Simulation summary

Bi_Ge (4-fold site) in monoclinic CaGe2O5 (1/8 substitution) was studied in hybrid DFT (HSE06) (remark: doubtful: the cell isn't fully relaxed), where its computed widest DOS gap near the Fermi level E_F equals 1.070 eV, its computed occupied-unoccupied gap equals 0.889 eV, its net spin magnetization integrated over the cell equals 1 μB and its highest spin magnetic moment among all atomic sites equals 0.222 μB.

Fe2O3 [R-3c] was studied in DFT (LDA), where its net spin moment equals 0.40 μB per atom. Experiment gives it a saturation moment per atom of 0.002 μB (α (hematite), in a saturating field, along perpendicular to [111], weak ferromagnetic moment of canted antiferromagnet).